Calculated properties

Compound, Space group, System, Theory, Remark, (1+/0) defect level above the top of the valence band [eV], Linear pressure coefficient of ε(+1/0) − E_VBM [meV/GPa], "Shift per unit pressure of the (+1/0) trap depth measured from the conduction band edge, E_C − E_T [meV/GPa]"
monoclinic GaInO₄Zn, "P2/m, monoclinic", "Rh-on-Ga substitution, ordered cation distribution, stable (not metastable) configuration for each charge state", hybrid DFT (HSE06), not checked against measurements, 1.50, -5, 28